Relaxed structures from a DFT study of Ge at the coincidence interface of Ru(0001) with Ti-terminated TiN(111)

They can include metastable forms and reference structures, such as a clean host or a free molecule. Learned potentials proposed many of the starting structures, and made any amorphous part.

A periodic cell (GeN39Ru95Ti52), relaxed in r2SCAN with the first 42 atoms held:
187
Lattice="10.8172 0 0 -5.4086 9.368 0 5.4086 -3.1227 22.3658" pbc="T T T"
N 11.245 -1.65 18.346
N 12.058 1.209 18.323
N 4.123 1.935 18.346
N 9.988 3.342 18.346
N 8.332 -2.351 18.398
N 14.12 -0.964 18.357
N 6.186 -0.238 18.398
N 9.146 0.509 18.357
N 7.038 2.648 18.37
N 2.091 4.081 18.357
N 4.997 4.837 18.37
N 7.913 5.509 18.37
N 0.021 6.216 18.398
Ti 4.906 -1.505 19.528
Ti 7.875 -0.608 19.528
Ti 10.822 0.037 19.503
Ti 2.873 0.724 19.503
Ti 5.772 1.468 19.542
Ti 11.661 2.865 19.503
Ti 6.649 4.332 19.535
Ti 9.567 5.004 19.542
Ti 1.758 5.74 19.528
Ti 4.608 6.523 19.542
Ti 12.869 -2.195 19.551
Ti 8.705 2.208 19.551
Ti 3.782 3.613 19.551
Ru 5.323 3.512 21.736
Ru 8.022 3.593 21.736
Ru 6.603 5.89 21.736
Ru 10.685 -1.152 21.754
Ru 13.416 -1.059 21.762
Ru 3.972 1.2 21.754
Ru 6.758 1.179 21.762
Ru 9.415 1.167 21.762
Ru 12.058 1.209 21.77
Ru 2.526 3.518 21.762
Ru 10.7 3.578 21.754
Ru 3.865 5.813 21.762
Ru 9.325 6.002 21.762
Ru 8.022 -1.197 21.864
Ru 5.342 -1.083 21.864
Ru 1.175 5.907 21.864
Ru 5.276 0.408 1.531
Ru 7.974 0.439 1.53
Ru 3.95 2.763 1.549
Ru 6.636 2.768 1.52
Ru -0.084 5.109 1.531
Ru 2.611 5.132 1.53
Ru 5.296 5.125 1.52
Ru 8.007 5.107 1.522
Ru -1.461 7.429 1.529
Ru 1.238 7.457 1.518
Ru 3.932 7.484 1.532
Ru 2.589 0.401 1.585
Ru 10.68 0.446 1.586
Ru 1.264 2.785 1.586
Ru 9.356 2.784 1.55
Ru 6.634 7.454 1.55
Ru 6.639 -0.354 3.644
Ru 5.297 1.983 3.643
Ru 7.991 1.998 3.642
Ru -1.462 4.343 3.643
Ru 3.948 4.335 3.642
Ru 6.644 4.334 3.64
Ru -2.823 6.67 3.643
Ru -0.11 6.676 3.645
Ru 2.586 6.682 3.644
Ru 5.282 6.677 3.644
Ru 1.228 -0.358 3.675
Ru 3.947 -0.371 3.661
Ru 9.327 -0.345 3.661
Ru -0.119 2.004 3.674
Ru 2.599 1.988 3.674
Ru 1.25 4.351 3.661
Ru 2.593 0.42 5.8
Ru 5.296 0.429 5.81
Ru 7.993 0.449 5.809
Ru 10.682 0.432 5.8
Ru 1.24 2.79 5.798
Ru 3.962 2.772 5.809
Ru 6.645 2.781 5.819
Ru 9.337 2.797 5.809
Ru -0.119 5.125 5.81
Ru 2.599 5.109 5.807
Ru 5.293 5.112 5.819
Ru 7.988 5.118 5.817
Ru 6.627 7.441 5.809
Ru -1.485 7.452 5.809
Ru 1.233 7.46 5.825
Ru 3.931 7.457 5.81
Ru 3.934 -0.362 7.925
Ru 12.026 -0.36 7.878
Ru 6.657 -0.344 7.924
Ru 9.332 -0.34 7.926
Ru 2.604 1.982 7.877
Ru 5.315 1.978 7.928
Ru 8.01 2.025 7.926
Ru 10.697 2.019 7.877
Ru 1.245 4.344 7.921
Ru 3.953 4.308 7.925
Ru 9.346 4.37 7.928
Ru -0.134 6.695 7.924
Ru 2.578 6.66 7.923
Ru 5.259 6.664 7.929
Ru 7.958 6.68 7.929
Ru 6.641 4.337 7.961
Ru 2.538 0.399 9.96
Ru 10.678 0.49 9.962
Ru 1.28 2.762 9.955
Ru 5.279 0.362 10.094
Ru 8.062 0.52 10.098
Ru 3.969 2.658 10.068
Ru 6.679 2.772 10.092
Ru 9.428 2.866 10.069
Ru 2.62 5.006 10.1
Ru 5.263 5.086 10.091
Ru -0.055 5.151 10.093
Ru 7.977 5.155 10.091
Ru -1.589 7.487 10.102
Ge 1.233 7.46 10.061
Ru 3.875 7.499 10.094
Ru 6.521 7.488 10.069
Ti 5.011 -1.44 12.32
Ti 7.886 -0.734 12.321
Ti 10.827 -0.097 12.304
Ti 2.994 0.787 12.303
Ti 5.844 1.485 12.289
Ti 8.696 2.146 12.301
Ti 0.734 2.931 12.303
Ti 3.743 3.654 12.302
Ti 6.653 4.332 12.296
Ti 9.522 5.053 12.29
Ti 1.651 5.797 12.318
Ti 4.593 6.456 12.291
Ti 7.52 7.192 12.302
N 12.52 -0.468 13.433
N 10.382 1.648 13.432
N 2.466 2.442 13.431
N 9.56 -1.21 13.479
N 4.59 0.251 13.48
N 7.47 0.946 13.49
N 5.393 3.151 13.469
N 8.302 3.829 13.469
N 0.398 4.583 13.478
N 3.312 5.316 13.49
N 6.26 6.01 13.469
N -1.643 6.73 13.49
N 1.243 7.455 13.507
Ti 12.061 1.209 14.632
Ti 11.241 -1.673 14.676
Ti 3.326 -0.954 14.671
Ti 6.225 -0.24 14.678
Ti 9.148 0.486 14.671
Ti 4.147 1.94 14.675
Ti 7.051 2.644 14.683
Ti 9.973 3.357 14.675
Ti 2.073 4.093 14.669
Ti 4.989 4.828 14.684
Ti 7.911 5.521 14.683
Ti 0.007 6.246 14.677
Ti 2.907 6.986 14.678
N 12.902 -2.158 15.913
N 4.988 -1.439 15.934
N 7.894 -0.712 15.934
N 10.816 0.006 15.898
N 2.905 0.732 15.898
N 5.808 1.449 15.921
N 8.722 2.162 15.912
N 11.64 2.887 15.898
N 3.736 3.621 15.912
N 6.651 4.331 15.92
N 9.568 5.042 15.921
N 1.662 5.776 15.934
N 4.577 6.502 15.922
Ti 6.65 -1.914 17.197
Ti 9.563 -1.19 17.168
Ti 12.485 -0.47 17.15
Ti 4.565 0.247 17.168
Ti 7.471 0.97 17.163
Ti 10.392 1.678 17.15
Ti 2.481 2.418 17.151
Ti 5.386 3.138 17.157
Ti 8.316 3.832 17.156
Ti 0.412 4.568 17.168
Ti 3.329 5.301 17.163
Ti 6.25 6.024 17.156
Ti 9.151 6.722 17.163

A periodic cell (GeN39Ru95Ti52), relaxed in r2SCAN with the first 42 atoms held:
187
Lattice="10.8172 0 0 -5.4086 9.368 0 5.4086 -3.1227 22.3658" pbc="T T T"
N 11.245 -1.65 18.346
N 12.058 1.209 18.323
N 4.123 1.935 18.346
N 9.988 3.342 18.346
N 8.332 -2.351 18.398
N 14.12 -0.964 18.357
N 6.186 -0.238 18.398
N 9.146 0.509 18.357
N 7.038 2.648 18.37
N 2.091 4.081 18.357
N 4.997 4.837 18.37
N 7.913 5.509 18.37
N 0.021 6.216 18.398
Ti 4.906 -1.505 19.528
Ti 7.875 -0.608 19.528
Ti 10.822 0.037 19.503
Ti 2.873 0.724 19.503
Ti 5.772 1.468 19.542
Ti 11.661 2.865 19.503
Ti 6.649 4.332 19.535
Ti 9.567 5.004 19.542
Ti 1.758 5.74 19.528
Ti 4.608 6.523 19.542
Ti 12.869 -2.195 19.551
Ti 8.705 2.208 19.551
Ti 3.782 3.613 19.551
Ru 5.323 3.512 21.736
Ru 8.022 3.593 21.736
Ru 6.603 5.89 21.736
Ru 10.685 -1.152 21.754
Ru 13.416 -1.059 21.762
Ru 3.972 1.2 21.754
Ru 6.758 1.179 21.762
Ru 9.415 1.167 21.762
Ru 12.058 1.209 21.77
Ru 2.526 3.518 21.762
Ru 10.7 3.578 21.754
Ru 3.865 5.813 21.762
Ru 9.325 6.002 21.762
Ru 8.022 -1.197 21.864
Ru 5.342 -1.083 21.864
Ru 1.175 5.907 21.864
Ru 5.279 0.404 1.529
Ru 7.977 0.435 1.53
Ru 3.953 2.761 1.547
Ru 6.64 2.766 1.531
Ru 9.36 2.781 1.549
Ru -0.082 5.106 1.534
Ru 2.615 5.13 1.532
Ru 5.299 5.124 1.519
Ru 8.013 5.105 1.52
Ru -1.456 7.427 1.532
Ru 1.243 7.455 1.506
Ru 3.936 7.481 1.534
Ru 6.639 7.452 1.549
Ru 2.59 0.399 1.583
Ru 10.684 0.445 1.584
Ru 1.268 2.781 1.585
Ru 5.305 1.976 3.643
Ru 7.998 1.991 3.642
Ru 3.954 4.334 3.65
Ru 6.65 4.331 3.639
Ru -2.812 6.665 3.642
Ru 2.593 6.678 3.65
Ru 5.285 6.673 3.644
Ru 1.233 -0.363 3.67
Ru 3.955 -0.377 3.651
Ru 6.645 -0.361 3.653
Ru 9.334 -0.353 3.651
Ru -0.111 2.001 3.67
Ru 2.606 1.986 3.668
Ru -1.454 4.34 3.652
Ru 1.256 4.347 3.657
Ru -0.101 6.67 3.65
Ru 2.599 0.414 5.789
Ru 5.304 0.417 5.811
Ru 7.998 0.434 5.811
Ru 10.695 0.432 5.79
Ru 1.257 2.776 5.794
Ru 3.968 2.767 5.804
Ru 6.657 2.774 5.821
Ru 9.357 2.79 5.801
Ru -0.111 5.114 5.827
Ru 2.613 5.108 5.824
Ru 5.299 5.108 5.809
Ru 8.002 5.114 5.807
Ru -1.467 7.44 5.818
Ru 3.942 7.45 5.822
Ru 6.638 7.435 5.809
Ru 1.246 7.457 5.828
Ru 3.943 -0.371 7.908
Ru 12.037 -0.367 7.877
Ru 9.343 -0.345 7.914
Ru 2.624 1.969 7.876
Ru 5.324 1.966 7.902
Ru 8.026 2.012 7.906
Ru 10.718 2.013 7.876
Ru 1.261 4.327 7.917
Ru 3.967 4.301 7.938
Ru 6.66 4.333 7.926
Ru 9.352 4.351 7.943
Ru -0.112 6.677 7.94
Ru 2.6 6.657 7.944
Ru 5.282 6.655 7.925
Ru 7.978 6.668 7.928
Ru 6.658 -0.343 7.954
Ru 2.561 0.372 9.963
Ru 10.688 0.488 9.956
Ru 1.326 2.747 9.967
Ru 5.262 0.312 10.102
Ru 8.031 0.435 10.105
Ru 3.987 2.667 10.079
Ge 6.75 2.764 10.077
Ru 9.519 2.849 10.096
Ru -0.044 5.15 10.07
Ru 2.614 5.069 10.082
Ru 5.27 5.096 10.111
Ru 8.011 5.158 10.112
Ru -1.491 7.448 10.071
Ru 1.255 7.458 10.061
Ru 3.893 7.488 10.072
Ru 6.556 7.475 10.063
Ti 5.015 -1.436 12.336
Ti 7.881 -0.743 12.333
Ti 10.823 -0.093 12.298
Ti 2.979 0.799 12.304
Ti 5.818 1.46 12.3
Ti 8.691 2.145 12.283
Ti 0.731 2.924 12.314
Ti 3.723 3.658 12.301
Ti 6.633 4.362 12.302
Ti 9.519 5.055 12.294
Ti 1.637 5.796 12.335
Ti 4.587 6.463 12.294
Ti 7.529 7.207 12.295
N 12.514 -0.464 13.435
N 10.367 1.651 13.432
N 2.457 2.446 13.44
N 9.558 -1.211 13.479
N 4.585 0.255 13.485
N 7.459 0.948 13.488
N 5.385 3.155 13.457
N 8.296 3.829 13.463
N 0.388 4.581 13.482
N 3.308 5.322 13.493
N 6.259 6.016 13.466
N -1.644 6.729 13.492
N 1.239 7.453 13.516
Ti 12.058 1.207 14.635
Ti 11.237 -1.672 14.671
Ti 3.327 -0.951 14.666
Ti 6.221 -0.236 14.684
Ti 9.14 0.482 14.664
Ti 4.144 1.943 14.668
Ti 7.045 2.644 14.674
Ti 9.967 3.362 14.672
Ti 2.067 4.096 14.671
Ti 4.982 4.829 14.675
Ti 7.913 5.529 14.676
Ti 0 6.244 14.687
Ti 2.907 6.986 14.687
N 12.9 -2.157 15.912
N 4.984 -1.437 15.938
N 7.892 -0.711 15.938
N 10.811 0.008 15.897
N 2.903 0.734 15.898
N 5.806 1.454 15.921
N 8.717 2.163 15.909
N 11.636 2.888 15.899
N 3.734 3.623 15.912
N 6.647 4.331 15.915
N 9.562 5.04 15.924
N 1.659 5.775 15.939
N 4.578 6.501 15.924
Ti 6.649 -1.914 17.2
Ti 9.563 -1.188 17.169
Ti 12.484 -0.47 17.151
Ti 4.563 0.248 17.168
Ti 7.471 0.971 17.162
Ti 10.39 1.679 17.15
Ti 2.479 2.419 17.154
Ti 5.384 3.139 17.158
Ti 8.313 3.832 17.157
Ti 0.411 4.568 17.17
Ti 3.327 5.302 17.164
Ti 6.248 6.022 17.156
Ti 9.15 6.723 17.165

A periodic cell (GeN39Ru95Ti52), relaxed in r2SCAN with the first 42 atoms held:
187
Lattice="10.8172 0 0 -5.4086 9.368 0 5.4086 -3.1227 22.3658" pbc="T T T"
N 11.245 -1.65 18.346
N 12.058 1.209 18.323
N 4.123 1.935 18.346
N 9.988 3.342 18.346
N 8.332 -2.351 18.398
N 14.12 -0.964 18.357
N 6.186 -0.238 18.398
N 9.146 0.509 18.357
N 7.038 2.648 18.37
N 2.091 4.081 18.357
N 4.997 4.837 18.37
N 7.913 5.509 18.37
N 0.021 6.216 18.398
Ti 4.906 -1.505 19.528
Ti 7.875 -0.608 19.528
Ti 10.822 0.037 19.503
Ti 2.873 0.724 19.503
Ti 5.772 1.468 19.542
Ti 11.661 2.865 19.503
Ti 6.649 4.332 19.535
Ti 9.567 5.004 19.542
Ti 1.758 5.74 19.528
Ti 4.608 6.523 19.542
Ti 12.869 -2.195 19.551
Ti 8.705 2.208 19.551
Ti 3.782 3.613 19.551
Ru 5.323 3.512 21.736
Ru 8.022 3.593 21.736
Ru 6.603 5.89 21.736
Ru 10.685 -1.152 21.754
Ru 13.416 -1.059 21.762
Ru 3.972 1.2 21.754
Ru 6.758 1.179 21.762
Ru 9.415 1.167 21.762
Ru 12.058 1.209 21.77
Ru 2.526 3.518 21.762
Ru 10.7 3.578 21.754
Ru 3.865 5.813 21.762
Ru 9.325 6.002 21.762
Ru 8.022 -1.197 21.864
Ru 5.342 -1.083 21.864
Ru 1.175 5.907 21.864
Ru 5.278 0.405 1.534
Ru 7.972 0.435 1.529
Ru 6.636 2.765 1.521
Ru 9.355 2.782 1.549
Ru -0.085 5.107 1.531
Ru 2.611 5.131 1.529
Ru 5.297 5.123 1.52
Ru 8.009 5.105 1.521
Ru -1.46 7.428 1.531
Ru 1.237 7.455 1.502
Ru 3.933 7.481 1.545
Ru 6.635 7.452 1.55
Ru 2.587 0.399 1.585
Ru 10.682 0.444 1.583
Ru 1.264 2.781 1.584
Ru 3.95 2.762 1.551
Ru 7.988 1.993 3.64
Ru -1.463 4.342 3.643
Ru 3.947 4.333 3.65
Ru 6.646 4.328 3.639
Ru -2.82 6.668 3.643
Ru -0.111 6.672 3.646
Ru 2.584 6.681 3.642
Ru 5.283 6.672 3.645
Ru 1.226 -0.36 3.674
Ru 3.948 -0.372 3.657
Ru 6.637 -0.358 3.655
Ru 9.326 -0.348 3.651
Ru -0.118 2.003 3.67
Ru 2.601 1.984 3.676
Ru 5.297 1.978 3.651
Ru 1.249 4.345 3.652
Ru 2.582 0.409 5.798
Ru 5.3 0.421 5.831
Ru 7.984 0.441 5.806
Ru 10.691 0.434 5.787
Ru 1.24 2.781 5.793
Ru 3.959 2.772 5.819
Ru 6.648 2.778 5.817
Ru 9.336 2.792 5.811
Ru -0.12 5.122 5.816
Ru 2.598 5.111 5.807
Ru 5.292 5.095 5.803
Ru 7.986 5.118 5.817
Ru -1.48 7.446 5.821
Ru 6.631 7.443 5.802
Ru 1.228 7.46 5.807
Ru 3.928 7.455 5.821
Ru 3.929 -0.364 7.92
Ru 12.012 -0.364 7.889
Ru 9.334 -0.335 7.907
Ru 2.603 1.966 7.876
Ru 5.314 1.98 7.936
Ru 8.01 2.007 7.924
Ru 10.695 2.021 7.869
Ru 1.248 4.341 7.906
Ru 3.946 4.309 7.943
Ru 9.335 4.364 7.93
Ru 5.264 6.635 7.895
Ru -0.13 6.679 7.935
Ru 2.58 6.654 7.912
Ru 7.953 6.685 7.931
Ru 6.657 -0.352 7.961
Ru 6.641 4.331 7.954
Ru 1.295 2.761 9.941
Ru 2.522 0.371 9.977
Ru 10.7 0.556 9.998
Ge 3.852 7.499 10.013
Ru 5.287 0.347 10.079
Ru 7.994 0.485 10.11
Ru 3.953 2.659 10.067
Ru 6.693 2.782 10.095
Ru 9.408 2.853 10.064
Ru 2.58 5.033 10.125
Ru 5.272 5.023 10.118
Ru -0.048 5.144 10.06
Ru 7.955 5.159 10.09
Ru 1.178 7.449 10.088
Ru -1.501 7.461 10.072
Ru 6.486 7.487 10.086
Ti 5.017 -1.426 12.339
Ti 7.883 -0.733 12.316
Ti 10.855 -0.076 12.314
Ti 2.991 0.801 12.307
Ti 5.844 1.487 12.288
Ti 8.7 2.145 12.297
Ti 0.733 2.929 12.296
Ti 3.74 3.655 12.299
Ti 6.656 4.326 12.302
Ti 9.518 5.052 12.28
Ti 1.632 5.799 12.341
Ti 4.607 6.425 12.312
Ti 7.527 7.199 12.284
N 9.567 -1.212 13.447
N 12.527 -0.466 13.438
N 10.385 1.652 13.44
N 2.464 2.448 13.436
N 4.592 0.26 13.482
N 7.467 0.943 13.493
N 5.393 3.149 13.47
N 8.306 3.827 13.466
N 0.392 4.583 13.479
N 3.312 5.317 13.493
N 6.262 6.012 13.462
N -1.642 6.727 13.488
N 1.241 7.459 13.516
Ti 12.062 1.212 14.64
Ti 11.235 -1.676 14.668
Ti 3.328 -0.952 14.668
Ti 6.226 -0.234 14.685
Ti 9.15 0.474 14.657
Ti 4.152 1.938 14.677
Ti 7.053 2.643 14.683
Ti 9.975 3.361 14.672
Ti 2.077 4.099 14.667
Ti 4.988 4.827 14.682
Ti 7.912 5.525 14.674
Ti -0.002 6.245 14.684
Ti 2.911 6.988 14.681
N 12.902 -2.158 15.91
N 4.987 -1.437 15.937
N 7.897 -0.711 15.934
N 10.815 0.006 15.898
N 2.907 0.732 15.9
N 5.809 1.453 15.925
N 8.725 2.159 15.909
N 11.642 2.889 15.899
N 3.736 3.621 15.915
N 6.652 4.33 15.921
N 9.565 5.041 15.923
N 1.662 5.777 15.936
N 4.58 6.502 15.921
Ti 6.651 -1.914 17.198
Ti 9.565 -1.187 17.167
Ti 12.486 -0.47 17.151
Ti 4.563 0.247 17.169
Ti 7.472 0.97 17.16
Ti 10.391 1.679 17.151
Ti 2.481 2.417 17.153
Ti 5.386 3.139 17.159
Ti 8.316 3.833 17.157
Ti 0.414 4.567 17.168
Ti 3.33 5.302 17.163
Ti 6.25 6.023 17.156
Ti 9.151 6.722 17.164

A periodic cell (GeN39Ru95Ti52), relaxed in r2SCAN with the first 42 atoms held:
187
Lattice="10.8172 0 0 -5.4086 9.368 0 5.4086 -3.1227 22.3658" pbc="T T T"
N 11.245 -1.65 18.346
N 12.058 1.209 18.323
N 4.123 1.935 18.346
N 9.988 3.342 18.346
N 8.332 -2.351 18.398
N 14.12 -0.964 18.357
N 6.186 -0.238 18.398
N 9.146 0.509 18.357
N 7.038 2.648 18.37
N 2.091 4.081 18.357
N 4.997 4.837 18.37
N 7.913 5.509 18.37
N 0.021 6.216 18.398
Ti 4.906 -1.505 19.528
Ti 7.875 -0.608 19.528
Ti 10.822 0.037 19.503
Ti 2.873 0.724 19.503
Ti 5.772 1.468 19.542
Ti 11.661 2.865 19.503
Ti 6.649 4.332 19.535
Ti 9.567 5.004 19.542
Ti 1.758 5.74 19.528
Ti 4.608 6.523 19.542
Ti 12.869 -2.195 19.551
Ti 8.705 2.208 19.551
Ti 3.782 3.613 19.551
Ru 5.323 3.512 21.736
Ru 8.022 3.593 21.736
Ru 6.603 5.89 21.736
Ru 10.685 -1.152 21.754
Ru 13.416 -1.059 21.762
Ru 3.972 1.2 21.754
Ru 6.758 1.179 21.762
Ru 9.415 1.167 21.762
Ru 12.058 1.209 21.77
Ru 2.526 3.518 21.762
Ru 10.7 3.578 21.754
Ru 3.865 5.813 21.762
Ru 9.325 6.002 21.762
Ru 8.022 -1.197 21.864
Ru 5.342 -1.083 21.864
Ru 1.175 5.907 21.864
Ru 5.275 0.405 1.531
Ru 7.974 0.436 1.544
Ru 6.636 2.764 1.519
Ru 9.356 2.781 1.548
Ru -0.085 5.106 1.532
Ru 2.611 5.131 1.532
Ru 5.295 5.123 1.522
Ru 8.008 5.104 1.522
Ru -1.462 7.426 1.53
Ru 1.238 7.453 1.502
Ru 3.932 7.48 1.531
Ru 6.635 7.452 1.549
Ru 2.587 0.399 1.584
Ru 10.682 0.444 1.585
Ru 1.264 2.78 1.587
Ru 3.951 2.761 1.55
Ru 6.638 -0.361 3.642
Ru 9.328 -0.353 3.65
Ru 7.991 1.995 3.643
Ru -1.462 4.341 3.644
Ru 3.946 4.333 3.649
Ru 6.641 4.331 3.641
Ru -2.822 6.664 3.643
Ru -0.11 6.668 3.643
Ru 5.282 6.67 3.645
Ru 1.228 -0.362 3.671
Ru 3.944 -0.374 3.653
Ru -0.119 2.001 3.674
Ru 2.602 1.983 3.675
Ru 5.297 1.977 3.65
Ru 1.25 4.346 3.657
Ru 2.586 6.678 3.652
Ru 2.587 0.413 5.796
Ru 5.289 0.427 5.81
Ru 7.988 0.434 5.818
Ru 10.688 0.435 5.787
Ru 1.239 2.772 5.798
Ru 3.966 2.762 5.818
Ru 6.642 2.777 5.804
Ru 9.346 2.794 5.796
Ru -0.121 5.117 5.816
Ru 2.597 5.116 5.822
Ru 5.295 5.103 5.823
Ru 7.982 5.113 5.819
Ru -1.481 7.442 5.817
Ru 1.233 7.448 5.804
Ru 3.932 7.445 5.81
Ru 6.626 7.44 5.816
Ru 3.93 -0.369 7.911
Ru 6.644 -0.366 7.904
Ru 9.339 -0.353 7.889
Ru 12.014 -0.362 7.884
Ru 2.61 1.968 7.881
Ru 5.321 1.97 7.94
Ru 8.02 2.014 7.91
Ru 10.696 2.014 7.892
Ru 1.246 4.327 7.908
Ru 3.949 4.302 7.931
Ru 9.337 4.357 7.927
Ru -0.132 6.679 7.93
Ru 5.265 6.656 7.935
Ru 7.957 6.678 7.936
Ru 6.64 4.32 7.957
Ru 2.579 6.662 7.956
Ru 2.538 0.374 9.963
Ge 7.997 0.526 10.01
Ru 10.682 0.506 10.017
Ru 1.299 2.756 9.964
Ru -0.044 5.151 10.05
Ru 5.263 0.341 10.093
Ru 3.976 2.652 10.074
Ru 6.668 2.78 10.12
Ru 9.468 2.908 10.089
Ru 2.589 5.078 10.068
Ru 5.268 5.077 10.097
Ru 7.966 5.149 10.092
Ru 1.2 7.412 10.068
Ru -1.498 7.452 10.077
Ru 3.854 7.479 10.113
Ru 6.51 7.494 10.078
Ti 5.017 -1.42 12.336
Ti 7.901 -0.765 12.335
Ti 10.851 -0.102 12.327
Ti 2.987 0.8 12.305
Ti 5.816 1.508 12.293
Ti 8.7 2.149 12.285
Ti 0.73 2.919 12.306
Ti 3.734 3.66 12.294
Ti 6.655 4.337 12.304
Ti 9.524 5.059 12.284
Ti 1.645 5.8 12.328
Ti 4.603 6.453 12.288
Ti 7.53 7.196 12.291
N 12.529 -0.469 13.446
N 10.38 1.646 13.441
N 2.463 2.446 13.439
N 9.565 -1.216 13.482
N 4.588 0.261 13.486
N 7.46 0.945 13.465
N 5.387 3.157 13.47
N 8.31 3.827 13.461
N 0.395 4.584 13.473
N 3.315 5.321 13.49
N 6.269 6.015 13.47
N -1.638 6.73 13.492
N 1.25 7.459 13.506
Ti 12.061 1.211 14.642
Ti 11.239 -1.679 14.678
Ti 3.331 -0.954 14.668
Ti 6.232 -0.231 14.678
Ti 9.143 0.487 14.664
Ti 4.147 1.942 14.677
Ti 7.057 2.635 14.669
Ti 9.974 3.363 14.669
Ti 2.07 4.095 14.666
Ti 4.989 4.828 14.681
Ti 7.92 5.527 14.679
Ti 0.006 6.247 14.68
Ti 2.91 6.983 14.687
N 12.904 -2.158 15.914
N 4.99 -1.435 15.935
N 7.896 -0.709 15.934
N 10.814 0.007 15.899
N 2.906 0.733 15.902
N 5.809 1.454 15.922
N 8.722 2.162 15.909
N 11.641 2.889 15.898
N 3.735 3.623 15.913
N 6.653 4.33 15.916
N 9.569 5.043 15.923
N 1.662 5.776 15.936
N 4.58 6.5 15.926
Ti 6.65 -1.913 17.198
Ti 9.564 -1.187 17.168
Ti 12.486 -0.47 17.153
Ti 4.564 0.247 17.169
Ti 7.47 0.971 17.163
Ti 10.391 1.679 17.151
Ti 2.482 2.419 17.154
Ti 5.386 3.14 17.159
Ti 8.314 3.831 17.154
Ti 0.414 4.568 17.168
Ti 3.329 5.302 17.163
Ti 6.25 6.022 17.159
Ti 9.152 6.721 17.163
